Computed values

| Compound | Space group | Functional | Remark | Result |
|---|---|---|---|---|
| SnSi2CGe2 | Imm2 | PET-OMAD-S (machine-learned potential) | - | lowest optical phonon at the zone centre (negative if imaginary) 63.46 cm⁻¹ |
| NaMo<sub>3</sub>S<sub>3</sub> | P6<sub>3</sub>/m | PBE | - | lowest optical phonon at the zone centre (negative if imaginary) -552.3 cm⁻¹ |
| Ta<sub>2</sub>NbGe<sub>6</sub> | C222 | PET-OMAD-S (machine-learned potential) | - | lowest optical phonon at the zone centre (negative if imaginary) 101.3 cm⁻¹ |
| Ru<sub>2</sub>Cu<sub>3</sub>Al<sub>5</sub> | C2/m | PBEsol | - | lowest optical phonon at the zone centre (negative if imaginary) 85.58 cm⁻¹ |
| Sb4SSe2Te3 | Cm | PET-MAD-S 1.6+D3(BJ) (machine-learned potential) | - | lowest optical phonon at the zone centre (negative if imaginary) 40.34 cm⁻¹ |
| BiSbSe<sub>2</sub>Te | R3m | PET-OMAD-S+D3(BJ) (machine-learned potential) | - | lowest optical phonon at the zone centre (negative if imaginary) 53.27 cm⁻¹ |
| PdNiGeSi | Pmm2 | PET-OMat-S (machine-learned potential) | - | lowest optical phonon at the zone centre (negative if imaginary) 102.4 cm⁻¹ |
| Mg2Ge3O8 | C2/m | rigid-ion Morse (force field) | - | lowest optical phonon at the zone centre (negative if imaginary) 165.0 cm⁻¹ |
| PtPdSi<sub>2</sub> | Pmn2<sub>1</sub> | LDA | - | lowest optical phonon at the zone centre (negative if imaginary) 63.59 cm⁻¹ |
| CrMnSe<sub>2</sub> | P-3m1 | PET-OMat-S (machine-learned potential) | not the ground state | lowest optical phonon at the zone centre (negative if imaginary) 125.8 cm⁻¹ |
| RuNiGe2 | P21 | PET-OMat-S (machine-learned potential) | - | lowest optical phonon at the zone centre (negative if imaginary) 103.8 cm⁻¹ |
| IrCo<sub>2</sub>Ga<sub>3</sub> | P4/mmm | PET-OMat-S (machine-learned potential) | - | lowest optical phonon at the zone centre (negative if imaginary) 80.15 cm⁻¹ |
| InCu<sub>3</sub>O<sub>2</sub> | R-3m | SevenNet-l3i5 (machine-learned potential) | - | lowest optical phonon at the zone centre (negative if imaginary) 44.73 cm⁻¹ |
| FeTeS | P2<sub>1</sub>/c | MACE-MPA-0 (machine-learned potential) | - | lowest optical phonon at the zone centre (negative if imaginary) 81.11 cm⁻¹ |
| FeCo<sub>2</sub>Ni<sub>4</sub> | R-3m | MACE-MPA-0 (machine-learned potential) | - | lowest optical phonon at the zone centre (negative if imaginary) 63.00 cm⁻¹ |
| LiO<sub>4</sub>I | I4<sub>1</sub>/a | PBE+D3(BJ) | - | lowest optical phonon at the zone centre (negative if imaginary) 60.70 cm⁻¹; mean electronic relative permittivity 3.945; long-wavelength refractive index (mean over directions) 1.986 |
| TiSnS<sub>4</sub> | Imma | LDA | - | lowest optical phonon at the zone centre (negative if imaginary) -142.3 cm⁻¹ |
| B2NP | R3m | PBEsol | - | lowest optical phonon at the zone centre (negative if imaginary) 289.5 cm⁻¹ |
| TaMo2 | Cmcm | MACE-MPA-0 (machine-learned potential) | - | lowest optical phonon at the zone centre (negative if imaginary) 117.3 cm⁻¹ |
| AuCuIn<sub>8</sub> | C222 | PET-MAD-S 1.6 (machine-learned potential) | - | lowest optical phonon at the zone centre (negative if imaginary) 27.79 cm⁻¹ |
| In<sub>2</sub>Ga<sub>3</sub>As<sub>4</sub>Sb | R3m | PET-OMAD-S (machine-learned potential) | - | lowest optical phonon at the zone centre (negative if imaginary) 29.61 cm⁻¹ |
| NbVN<sub>2</sub> | P3m1 | PBEsol | - | lowest optical phonon at the zone centre (negative if imaginary) 116.1 cm⁻¹ |
| HfTiN | Cmmm | MACE-MPA-0 (machine-learned potential) | - | lowest optical phonon at the zone centre (negative if imaginary) 63.17 cm⁻¹ |
| ordered AlP<sub>0.6</sub>As<sub>0.4</sub> | R3m | MACE-MPA-0 (machine-learned potential) | - | lowest optical phonon at the zone centre (negative if imaginary) 58.48 cm⁻¹ |
| RuNiAl2 | P4/mmm | PBEsol | - | lowest optical phonon at the zone centre (negative if imaginary) 167.1 cm⁻¹ |
| NbVAs<sub>4</sub> | Cm | PET-OMat-S (machine-learned potential) | - | lowest optical phonon at the zone centre (negative if imaginary) 131.0 cm⁻¹ |
| ZrPtSi<sub>2</sub> | Pmc2<sub>1</sub> | PBEsol | - | lowest optical phonon at the zone centre (negative if imaginary) -39.53 cm⁻¹ |
| Hf2Zr2CN3 | P-3m1 | PBEsol | - | lowest optical phonon at the zone centre (negative if imaginary) 101.2 cm⁻¹ |
| InVC<sub>2</sub> | R3m | PET-OMat-S (machine-learned potential) | - | lowest optical phonon at the zone centre (negative if imaginary) 120.3 cm⁻¹ |
| Au<sub>2</sub>InSnBi<sub>2</sub> | R3m | SevenNet-0 (machine-learned potential) | - | lowest optical phonon at the zone centre (negative if imaginary) 24.98 cm⁻¹ |
| Mg2CdZnO4 | P3m1 | MACE-MPA-0+D3(BJ) (machine-learned potential) | - | lowest optical phonon at the zone centre (negative if imaginary) 52.09 cm⁻¹ |
| BiSbSeTe<sub>2</sub> | R3m | SevenNet-l3i5+D3(BJ) (machine-learned potential) | - | lowest optical phonon at the zone centre (negative if imaginary) 39.61 cm⁻¹ |